Computed values

crystal, case, theory, result
third transition structure along the Si–N scission pathway for the aqueous reaction of HF₂⁻ with silicon nitride modeled as a Si(OH)₃-NH₂ cluster, "1 further explicit water, etchant at 1 mol/L, associative path; at this point: Si-N breaks", ωB97M-V/SMD//B3LYP-D4, Si(central)–N(leaving) Wiberg index 0.23; IAO charge on the central Si atom 1.93 e; IAO atomic charge on the departing N atom -0.82 e
INT2 for aqueous NH₃-assisted Si–N hydrolysis of the Si3N4 model cluster Si(NH₂)₂F-N(SiH₃)₂, "3 further explicit waters, etchant at 1 mol/L, associative path; at this point: adduct", ωB97M-V/SMD//B3LYP-D4, Si(central)–N(leaving) Wiberg index 0.67; IAO charge on the central Si atom 1.78 e; IAO atomic charge on the departing N atom -1.32 e; bond order (Wiberg) of the new Si–O linkage 0.52
"transition state 3 of H₃O⁺-promoted hydrolytic cleavage of the Si-N bond in the silicon nitride model cluster Si(NH₂)₃-NH₂, aqueous", "6 further explicit waters, etchant at 1 mol/L, associative path; at this point: 2 H transfers", ωB97M-V/SMD//B3LYP-D4, Si(central)–N(leaving) Wiberg index 0.38; IAO charge on the central Si atom 1.73 e; IAO atomic charge on the departing N atom -0.77 e
the first transition state in the aqueous cleavage of the Si-N bond of Si(NHSiH3)F2-NHSiH3 (a cluster model of silicon nitride) by HF2⁻ with NH4⁺, "3 further explicit waters, etchant at 1 mol/L, its parts already together, associative path; at this point: Si-F forms", ωB97M-V/SMD//B3LYP-D4, Si(central)–N(leaving) Wiberg index 0.79; IAO charge on the central Si atom 1.95 e; IAO atomic charge on the departing N atom -1.20 e; Wiberg index of the developing Si···F bond 0.06
third transition structure along the Si–N scission pathway for the aqueous reaction of OH⁻ with silicon nitride modeled as a SiF₃-NHSiH₃ cluster, "4 further explicit waters, etchant at 1 mol/L, associative path; at this point: H transfer", ωB97M-V/SMD//B3LYP-D4, Si(central)–N(leaving) Wiberg index 0.41; IAO charge on the central Si atom 1.96 e; IAO atomic charge on the departing N atom -0.96 e
second transition state in the aqueous cleavage of the Si-N bond of Si(NH2)(OH)2-NHSiH3 (a cluster model of silicon nitride) by F⁻ with NH4⁺, "3 further explicit waters, etchant at 1 mol/L, its parts already together, associative path; at this point: H transfer", ωB97M-V/SMD//B3LYP-D4, Si(central)–N(leaving) Wiberg index 0.52; IAO charge on the central Si atom 1.83 e; IAO atomic charge on the departing N atom -1.07 e
IM2 in aqueous F⁻ attack cleaving the Si–N bond of the silicon nitride model cluster Si(NH₂)₂(OH)–NHSiH₃, "4 further explicit waters, etchant at 1 mol/L, associative path; at this point: adduct", ωB97M-V/SMD//B3LYP-D4, Si(central)–N(leaving) Wiberg index 0.35; IAO charge on the central Si atom 1.80 e; IAO atomic charge on the departing N atom -0.96 e; bond order (Wiberg) of the new Si–F linkage 0.49
third transition state in the aqueous cleavage of the Si-N bond of Si(NHSiH3)(NH2)2-NHSiH3 (a cluster model of silicon nitride) by HF with H3PO4, "3 further explicit waters, etchant at 1 mol/L, its parts already together, associative path; at this point: 2 H transfers", ωB97M-V/SMD//B3LYP-D4, Si(central)–N(leaving) Wiberg index 0.57; IAO charge on the central Si atom 1.75 e; IAO atomic charge on the departing N atom -1.07 e